DFT-r2SCAN predicts that the (010) MnIn$_8$(PF$_6$)$_7$F$_6$ surface [P1, no. 1] (remark: perhaps lowered by a distortion) has a surface energy σ of 0.14 J/m2.
DFT-r2SCAN predicts that the (211) cubic lead titanate surface [Pm$\bar{3}$m, no. 221] has a surface energy σ of 0.85 J/m2.
DFT-r2SCAN gives the (111) LaMgIn$_5$ surface [P4/mmm, no. 123] a surface energy σ of 0.66 J/m2.
DFT-r2SCAN predicts that the (100) surface of Mn5Al [P2/m] (remark: perhaps lowered by a distortion) has a surface energy σ of 1.86 J/m2.
DFT-r2SCAN gives the (101) La$_5$Sn$_4$ surface [Pnma, no. 62] a surface energy σ of 0.87 J/m2.
DFT-r2SCAN gives the (110) Zr$_2$CoCuSn$_2$ surface [I$\bar{4}$2d, no. 122] (ISPIN = 1) a surface energy σ of 1.93 J/m2.
r²SCAN+rVV10 gives the (310) surface of ZnV2O6 [Pbcn] a surface energy σ of 0.84 J/m2.
DFT-r2SCAN gives the (023) Nb$_4$AlC$_2$ surface [Cmcm, no. 63] a surface energy σ of 2.42 J/m2.
DFT-r2SCAN predicts that the (001) Ni$_5$B$_3$ surface [Cmcm, no. 63] (ISPIN = 1) has a surface energy σ of 1.83 J/m2.
r²SCAN+rVV10 gives the (001) surface of Zn3O(SO4)2 [P21/m] (remark: perhaps lowered by a distortion) a surface energy σ of 0.72 J/m2.
DFT-r2SCAN predicts that the (211) surface of Hf7TiSn8O32 [Fmmm] has a surface energy σ of 1.62 J/m2.
DFT-r2SCAN predicts that the (301) surface of Sc3Ge2 [P4/mbm] has a surface energy σ of 1.49 J/m2.